Computed values

crystal  space group  system  functional  computed energy band gap [eV]
monoclinic AuSi4Sb2  #12  -1% biaxial strain in the (001) plane  DFT (LDA)  0.0